DFT results

Σ = 5 (100) twist boundary in copper with oxygen occupying interstice 2 / r2SCAN (CP2K, on a learned potential's structure, mesh ang: 28, transmission mesh ang: 130) / specific resistance: 0.51 fΩ m²
(10-14) GB in Ru (configuration 2) with interstitial C at site 2 / r2SCAN (CP2K, on a learned potential's structure, mesh ang: 40, transmission mesh ang: 220) / specific resistance: 0.475 fΩ m²